Calculated properties

* cubic Ga₄P₃Bi (#215): DFT (r2SCAN) formation enthalpy -0.29 eV per atom
* tetragonal BaAg₃Sn (#107): DFT-PBEsol formation enthalpy -0.27 eV per atom
* CsAuTe (Pmma): DFT (r2SCAN) formation enthalpy -0.84 eV per atom
* tetragonal Li₂AgAsSe₄ (#121): hybrid DFT (HSE06) formation enthalpy -0.61 eV per atom
* tetragonal ordered LaIr₂In₀.₅Ga₁.₅ (#115): SCAN formation enthalpy -0.78 eV per atom
* tetragonal CrRu₅Al₄ (#123): AM05 (remark: doubtful: it includes the strain energy of another functional's geometry) formation enthalpy -0.47 eV per atom
* RuTlF6 (R-3m): DFT (r2SCAN) formation enthalpy -2.08 eV per atom
* monoclinic Hf₄Zr₂C₃O₂ (#5): MACE-MPA-0 (machine-learned potential) formation enthalpy -1.57 eV per atom
* orthorhombic Ta₄Mo₂ZnGa₃ (#38): AM05 (remark: doubtful: it includes the strain energy of another functional's geometry) formation enthalpy -0.18 eV per atom
* tetragonal Hf₅NbRu₄ (#123): r2SCAN+rVV10 formation enthalpy -0.67 eV per atom
* triclinic ordered AgAl₀.₅Ga₀.₅ClBr₃ (#1): SOGGA11 (remark: doubtful: it includes the strain energy of another functional's geometry) formation enthalpy -0.90 eV per atom
* cubic Cu₃NiTe₄ (#215): revTPSS (remark: doubtful: it includes the strain energy of another functional's geometry) formation enthalpy 0.04 eV per atom
* orthorhombic Cd₂Hg₄Zn₆Te₉Se₃ (#42): DFT (r2SCAN) formation enthalpy -0.47 eV per atom
* Cd8TeSe4S3 (P3m1): PET-OMAD-S+D3(BJ) (machine-learned potential) formation enthalpy -0.51 eV per atom
* tetragonal BaGa₄Al₃ (#123): MS-PBEl formation enthalpy -0.23 eV per atom
* rhombohedral Ti₂RhC (#166): hybrid DFT (HSE06) (remark: doubtful: it includes the strain energy of another functional's geometry) formation enthalpy -0.89 eV per atom
* Ta2AgF12 (P-1): rVV10 formation enthalpy -2.90 eV per atom
* tetragonal BaCaZn (#107): vdW-DF3-opt2 (remark: doubtful: it includes the strain energy of another functional's geometry) formation enthalpy -0.16 eV per atom
* La3In2 (Immm): DFT (r2SCAN) formation enthalpy -0.56 eV per atom
* tetragonal ordered Cs₀.₅K₀.₅MgSb₀.₇₅As₀.₂₅ (#107): hybrid DFT (HSE06) formation enthalpy -0.69 eV per atom
* orthorhombic Co₇CuAg₂ (#38): DFT-PBEsol formation enthalpy 0.22 eV per atom
* monoclinic Cu₃PtZn (#15): PET-OMAD-S (machine-learned potential) formation enthalpy -0.20 eV per atom
* orthorhombic AgSn₅ (#65): DFT (r2SCAN) formation enthalpy 0.24 eV per atom
* Pb2CGe (R3m): PET-OMat-S (machine-learned potential) formation enthalpy 0.98 eV per atom